Calculated properties

1. Al1 B7 P8 (#187): vdW-DF-cx (remark: doubtful: it includes the strain energy of another functional's geometry) formation enthalpy 0.17 eV per atom
2. ordered Sn0.5Ge0.5 (#13): PBE formation enthalpy 0.16 eV per atom
3. NiCl2 (P-3m1): rev-vdW-DF2 formation enthalpy -0.76 eV per atom; vs lab value: NiCl2 (R-3m): formation enthalpy -75.5 kcal/mol (298 K)
4. Fe2 Y1 (#194), ferromagnetic: PBE (remark: doubtful: it includes the strain energy of another functional's geometry) formation enthalpy -0.03 eV per atom
5. Ba3 Nb2 O9 Zr1 (#123): SevenNet-l3i5 (machine-learned potential) formation enthalpy -2.91 eV per atom
6. Al6 V1 Y1 (#63), Amm2 ordering, 100% unlike pairs: PET-OMAD-S (machine-learned potential) formation enthalpy -0.20 eV per atom
7. C1 Ge1 Sn2 (#156): LDA formation enthalpy 0.73 eV per atom
8. Mn4 Sc4 Si7 (#69): PBE formation enthalpy -0.65 eV per atom
9. cubic palladium disulfide: PBEsol (remark: doubtful: it includes the strain energy of another functional's geometry) formation enthalpy -0.32 eV per atom; vs lab value: PdS2 (Pbca): formation enthalpy -19.4 kcal/mol, or -0.28 eV/atom (298 K)
10. Lu1 O3 Sc1 (#11): r2SCAN formation enthalpy -3.88 eV per atom
11. PdSeS (Pca21): rev-vdW-DF2 formation enthalpy -0.31 eV per atom
12. CdIn4As4Se (R3m): MACE-MPA-0 (machine-learned potential) formation enthalpy -0.32 eV per atom